DFT results

Crystal; Space group; Case; expt.; Functional; Remark; Result
hexagonal lithium lead nitride LiPbN; P6₃mc, hexagonal; -; -; DFT-HSE06; -; volume 17.2 Å³ per atom
tetragonal beryllium zinc telluride BeZnTe₂; I-42d, tetragonal; -; -; DFT-PBEsol; -; mean electron mass 0.34 electron masses
monoclinic lithium silver gold fluoride Li₃Ag₂AuF₆; C2/m, monoclinic; -; -; r2SCAN+D3(BJ)-ATM; -; static permittivity 7.8
orthorhombic zirconium mercury nitride Zr₂HgN; Cmcm, orthorhombic; in the Zr₂ZnN lattice; -; DFT-PBEsol; -; density of states within about 0.2 eV of the Fermi level 0.465 states/eV per atom
hexagonal chromium selenide CrSe; P6₃/mmc, hexagonal; -; -; DFT-PBEsol; not the ground state; net moment 1.65 μB per atom
cubic barium gold arsenide Ba₂AuAs; Fm-3m, cubic; -; -; DFT-r2SCAN; -; computed band gap 0.83 eV
La2AlGa; Amm2; -; -; MS0; -; volume 28.3 Å³ per atom
orthorhombic ordered Mg₀.₇₅Hg₀.₂₅O; Cmmm, orthorhombic; -; -; revTPSS; -; volume 10.9 Å³ per atom
hexagonal SO₃; P6₃22, hexagonal; -; SO3 (γ, Pna21): density 2.29 g/cm³; DFT-r2SCAN; -; "density 4.466 g/cm³; mean distance to the nearest neighbour 1.697 Å; lattice constant a 4.219 Å; lattice constant c 3.863 Å; mean distance from the S site to its 6 nearest neighbours 1.697 Å"
monoclinic In₂Ge₂O₇; C2/m, monoclinic; external pressure of 12 GPa; In2Ge2O7 (C2/m) at ambient pressure: band gap 4.43 eV; DFT-HSE06; -; computed band gap 4.33 eV
cubic Cu-In-Sn compound CuInSn; F-43m, cubic; -; -; DFT-PBEsol; without LO-TO splitting; top optical phonon 151 cm⁻¹
cubic barium lanthanum aluminum oxide BaLaAl₂O₆; Fm-3m, cubic; -; -; DFT-PBEsol; -; "density of states within about 0.2 eV of the Fermi level 0.778 states/eV per atom; shear modulus (Hill average) 78.28 GPa; Young's modulus (Hill average) 204.5 GPa; elastic constant C11 262.7 GPa; elastic constant C12 132.6 GPa; elastic constant C44 88.58 GPa"
triclinic Ag₂CdGeS₂TeSe; P1, triclinic; -; -; DFT-PBEsol; -; bulk modulus 51 GPa
rhombohedral strontium zirconium oxide SrZrO₃; R-3, rhombohedral; -; SrZrO3 (Pnma): static permittivity 38 (ceramic, 293 K); DFT-r2SCAN; -; static permittivity 13.5
rhombohedral zinc indium tin oxide ZnIn₂SnO₆; R3, rhombohedral; -; -; MACE-MPA-0 (machine-learned potential); -; "elastic constant C44 44.93 GPa; Poisson's ratio (Hill average) 0.330; longitudinal speed of sound in a polycrystal 5.587 km/s; transverse speed of sound in a polycrystal 2.812 km/s; elastic Debye temperature 404.5 K"
trigonal zirconium vanadium indium carbide ZrVInC; P-3m1, trigonal; -; -; MS-PBEl; -; density of states within about 0.2 eV of the Fermi level 0.555 states/eV per atom